DFT results

formula	symmetry	functional	cell parameter a [Å]	lattice constant c [Å]	density ρ [g cm⁻³]	mean nearest-neighbour (NN) spacing [Å]	minimum first-shell coordination distance d_min of Mo [Å]	longest Mo bond length in the first coordination shell [Å]
WMo3S4Se4	P3m1	PBE+D3(BJ)	3.211	24.85	6.851	2.456	2.404	2.523